crystal, system, functional, remark, reaction energy of the ligand's uptake [eV]
adsorbate-free m-ZrO₂(1̄11), "reaction Zr* + CF3COOH(g) → Zr(CF3COO)* + H* (on O) at a top Zr atom (originally bonded to 6 O), 1.33 nm² cell", RPBE//r²SCAN+rVV10, not checked against measurements, -1.55
"fluorinated α-Al2O3(0001), with 10.2 F per nm²", "reaction Al* + F* + Ga(NMe2)3(g) → Al(NMe2)* + GaF(NMe2)2(g) at a top Al atom (originally bonded to 3 F and 3 O), in a rebuilt form of the surface, 1.37 nm² cell", rev-vdW-DF2//r²SCAN+rVV10, "not checked against measurements; the starting site has a lower form; the surface has many rebuilt forms, and lower ones may exist", -0.68